Computed values

GGA-PBEsol predicts that the (100) surface of Ga4Al2AsSb5 (space group C2) (19.2 Å film) has an electron affinity χ of 4.19 eV.

r2SCAN+D3(BJ) predicts that the (100) surface plane of In5P3Sb2 (space group C2, monoclinic) (thickness t = 14.5 Å) (remark: doubtful: it includes the strain energy of another functional's geometry) has a surface energy γ of 0.91 J/m^2.

GGA-PBEsol predicts that a neutral Ag vacancy in AgMoPt2 (space group P4/mmm, tetragonal) (relative to the pure elements, supercell of 32 atoms) has an E_form of 1.28 eV.

r²SCAN gives the (100) surface plane of AuGaMg6 (space group I4/mmm, tetragonal) (thickness t = 9.8 Å) a surface energy γ of 0.67 J/m^2.

vdW-DF2 predicts that V2Cr2Al5 (space group Immm) has a net spin moment of 0.20 μB per atom.

r²SCAN gives the (110) surface of Sc5Co4Ga (space group P4/mmm) (8.8 Å film) a net spin moment of 0.20 μB per atom.

r²SCAN predicts that the (001) surface plane of GePtSr (space group P213, cubic) (thickness t = 6.6 Å) has a mean density of states in a window of roughly ±0.2 eV centred on EF of 0.446 states/eV per atom.

r²SCAN predicts that Zn-site Mg (site 2 of 2) in CdHg3S6Zn2 (space group P3m1, trigonal) (substituted fraction x = 1/6) has a substitution energy E_sub of -1.50 eV.

r2SCAN+D3(BJ) gives In-site Cd (site 2 of 2) in Ga2In3N5 (space group I-4m2, tetragonal) (substituted fraction x = 1/15) a substitution energy E_sub of 2.37 eV.

r²SCAN gives the (001) surface of LaPd4Sn6 (space group I-42m) (5.0 Å film) a surface energy γ of 0.75 J/m^2.

r²SCAN predicts that Nb-site vanadium in CMoNbRu (space group P-6m2, hexagonal) (substituted fraction x = 1/8) has a mean density of states in a window of roughly ±0.4 eV centred on EF of 0.598 states/eV per atom.

vdW-DF-C09 predicts that Ag-site Cd (next to 9 Ag and 5 Sc) in Ag3Sc2 (space group I4/mmm, tetragonal) (substituted fraction x = 1/15) has a mean density of states in a window of roughly ±0.4 eV centred on EF of 0.727 states/eV per atom.

HSE06 predicts that Ba3As (space group R-3m) has a calculated bandgap of 0.00 eV.

LDA gives the (110) surface plane of RuW8 (space group I4/mmm, tetragonal) (thickness t = 13.3 Å) a workfunction of 5.28 eV.

r2SCANh predicts that CdIn2SnAs4 (space group I-42m) has a calculated width of the largest electronic gap close to EF of 0.348 eV and a calculated E_gap (HOMO-LUMO) of 0.348 eV.

GGA-PBEsol gives Co5GaMn6 (space group Cmmm, orthorhombic) a V/N of 11.5 Å³ per atom.